Calculated properties

Crystal	Space group	Functional	Result
SrPb2IrO6	P21/c	r2SCAN meta-GGA	dNN(Ir–O) 1.93 Å; dNN(Pb–O) 2.44 Å; dNN(Sr–O) 2.45 Å
La3Pt8Ge	R3m	r2SCAN meta-GGA	ωp 2.87 eV; root mean square (RMS) electron velocity on the Fermi surface 3.73 ×10⁵ m/s; ρ·λ 23.4 ×10⁻¹⁶ Ω m²; lowest plasma frequency ωp 2.79 eV; maximum plasma energy ħω_p 3.02 eV; ρλ along the most favorable axis 21.7 ×10⁻¹⁶ Ω m²